Computed values

According to r²SCAN+rVV10, Cs2YbCl4 (I4/mmm, No. 139) has a shear modulus of 9 GPa and a Young's modulus E of 25 GPa. According to GGA-PBEsol, Nb3Al2C (P4_132, No. 213) has a shear modulus of 122 GPa and a Young's modulus E of 304 GPa. At the r2SCAN meta-GGA level, RaCaO2 (Pnma) shows a shear modulus of 37 GPa and a Young's modulus E of 95 GPa. According to r2SCAN meta-GGA, delafossite-type CuNbN2 has a shear modulus of 62 GPa and a Young's modulus E of 171 GPa.